Simulation summary

| compound | case | functional | remark | stable charge with the Fermi level at the VBM of amorphous InGa3Zn2O8 [e] | stable charge with the Fermi level at the CBM of amorphous InGa3Zn2O8 [e] |
|---|---|---|---|---|---|
| O vacancy with added H near the amorphous Al2O3/amorphous InGa3Zn2O8 interface | 0.7 Å deep in a-Al2O3, measured from interface 1 | TASK | one site in one model; shallow levels aren't counted; the passivant doesn't stay bonded at the defect; includes a wider rearrangement of the stack | 3 | 1 |
| Mg_Ga near the a-HfO2/a-InGa3Zn2O8 interface | 2.9 Å deep in a-InGa3Zn2O8, measured from interface 1 | r2SCAN | one site in one model; shallow levels aren't counted | 0.00 | -1 |